rutile TiO$_{2}$ by HSE06 hybrid DFT → calculated band gap 3.4 eV [observed: band gap 3.06 eV (rutile, 298 K)]
NaSrCdAlS$_{4}$(010) slab in #7 by r2SCAN meta-GGA → surface energy γ 0.3 J/m^2
Pb$_{4}$La$_{4}$Ti$_{7}$O$_{24}$ in #143, gap: own, wavelength: 775, thickness: 500 by r2SCAN with independent particles and r2SCANh's gap, at 775 nm → index of refraction at λ = 775 nm (if hν is below the direct bandgap) 2.49, birefringence at 775 nm (if below the direct band gap) 0.103
La$_{2}$NiRh$_{3}$ in #166, spin-unpolarized by r2SCAN meta-GGA → average volume per atom 18 A^3/atom
ZnGa2GeO6 in R3 by HSE06 hybrid DFT → calculated smallest direct gap 4.19 eV
Li$_{4}$ZrGa$_{6}$Al$_{9}$ in #166 by r2SCAN meta-GGA → average volume per atom 16 A^3/atom
HfTa$_{2}$ in #164, spin-orbit: if heavy by Eliashberg theory (on r2SCAN's linear response, with PBEsol's spin-orbit correction) → superconducting critical temperature T$_{c}$ (isotropic Migdal–Eliashberg, r2SCAN, with any spin–orbit coupling correction) 12.0 K, r2SCAN superconducting critical temperature from the anisotropic Eliashberg equations with any spin–orbit coupling (SOC) correction applied 12.3 K, λ 1.45, logarithmically averaged phonon energy ħω_log 9.7 meV, linear specific heat coefficient γ$_{el}$ (r2SCAN, incl. any SOC correction) 23.94 mJ/(mol K²), clean-limit London penetration depth (r2SCAN, with any spin-orbit correction) 61 nm
LuAlO$_{3}$(110) slab in #206 by r2SCAN meta-GGA → surface energy γ 1.8 J/m^2
NiCuBe$_{6}$ in #225 by r2SCAN meta-GGA → shear modulus μ 71 GPa, modulus of elasticity 184 GPa
W$_{3}$Si$_{2}$O$_{13}$ in #1 by r2SCAN+U → electronic dielectric constant 4.09, lowest optic-mode frequency ω$_{opt}$,min 32 cm⁻¹, maximum zone-center phonon frequency with LO-TO splitting 1280 cm⁻¹, highest principal index of refraction 2.13, largest principal Born effective charge of W 10.82 e
Ni$_{2}$InGa in #25, spin-unpolarized by r2SCAN meta-GGA → ΔH$_{f}$ -0.3 eV/atom
AgCu2AlGeS5 in Cc, (111) surface by r2SCAN meta-GGA (remark: may be polar) → surface energy γ 0.5 J/m^2